Calculated properties

Within r2SCAN+rVV10, the reaction H2(g) + Cl* → H* + HCl(g) (exchange with a surface group; the molecule's H atom bonds to the surface group's Cl atom, and the rest of the molecule stays on the surface) at a surface In atom on InAs (110) surface, otherwise clean (H adsorbed on a neighbouring As atom, 1.57 nm² slab cell) is found to have a Bader charge of the reacting In atom at the transition state of 0.96 e and a Bader charge of the reacting Cl atom at the transition state of -0.64 e.